DFT results

We ran DFT (PBE) on the (10-10) surface of NiAs-type NiBi (P63/mmc) (10.7 Å film) (remark: doubtful: it includes the strain energy of another functional's geometry) and found that its E_surf is 0.7 J m-2.

We ran DFT (PBEsol) on tetragonal Zn2CdTe3(100) (No. 119) (6.6 Å thin film) and found that its ionization potential is 5.2 eV.